DFT results

compound & space group & measured & method & formation energy per atom [eV atom⁻¹] \\
\hline
α-iron(III) oxide & R-3c, #167 & formation enthalpy -825.5 kJ/mol (298 K) & vdW-DF2 & -1.57 \\
B27 titanium monosilicide & - & formation enthalpy -159 kJ/mol, or -0.824 eV/atom & optB86b-vdW & -0.77 \\